{"formula": "Sc5ZrSb6", "sg": "C2/m", "xc": "HSE06", "DOS within ~0.4 eV of EF [states/eV per atom]": 0.239}
{"formula": "TaSn2S4Se2", "case": "chlorine replacing sulfur (next to 3 Sn) in a sheet, 1-in-12 replacement", "xc": "HSE06", "DOS within ~0.4 eV of EF [states/eV per atom]": 0.217}
{"formula": "TaSi4C5", "sg": "P3m1", "case": "gallium replacing tantalum, 1-in-4 replacement", "xc": "optB88-vdW", "DOS within ~0.4 eV of EF [states/eV per atom]": 0.097}
{"formula": "Au7AgGa2Sb2", "sg": "I4/mmm", "case": "neutral Au vacancy (12-fold site), 24-atom cell", "xc": "HSE06", "DOS within ~0.4 eV of EF [states/eV per atom]": 0.368}